Calculations on body-centered tetragonal In (001) (8.6 Å film) with PBE+D3(BJ) (remark: doubtful: it includes the strain energy of another functional's geometry) yield a γ_surf of 0.65 J/m². When In (I4/mmm) is measured, the mean surface energy is 0.63 J/m² (generally measured just below the melting point). With MACE-MPA-0+D3(BJ) (machine-learned potential), we obtain for cubic Ag2O (111) (5.4 Å film) a γ_surf of 0.76 J/m². With SCAN, we obtain for ordered Rb0.5K0.5Br0.5I0.5 (110) (P4/mmm) (14.1 Å film) (remark: doubtful: it includes the strain energy of another functional's geometry) a γ_surf of 0.12 J/m². Calculations on KCdSb (100) (P4/nmm) (11.9 Å film) with LDA (remark: doubtful: it includes the strain energy of another functional's geometry) yield a γ_surf of 0.45 J/m². With LDA, we obtain for the (10-10) surface of TiCoSi (P-62m) (20.6 Å film) (remark: doubtful: it includes the strain energy of another functional's geometry) a γ_surf of 3.29 J/m². With PBE, we obtain for TlBiS2 (11-20) (R-3m) (6.1 Å film) (remark: doubtful: it includes the strain energy of another functional's geometry) a γ_surf of 0.48 J/m². Calculations on δ-H4NBr (110) (14.0 Å film) with PBEsol yield a γ_surf of 0.19 J/m². Calculations on the (10-10) surface of wurtzite GaP (P63mc) (10.1 Å film) with PBE yield a γ_surf of 0.63 J/m². Experiment gives GaP (zinc-blende, F-43m) a surface energy of 1.9 J/m² ((110) face).